Computed values

Calculations on CaCN2 (space group R-3m) with PBEsol yield a G_VRH of 19.28 GPa, an E_VRH of 53.28 GPa, an elastic tensor component C11 of 103.7 GPa, an elastic tensor component C12 of 38.32 GPa and an elastic tensor component C13 of 56.82 GPa.

With PBE+D3(BJ), we obtain for hexagonal trilithium arsenide (space group P63/mmc, No. 194) (lattice fixed to that of Li3P) an electron band mass of 0.26 mₑ.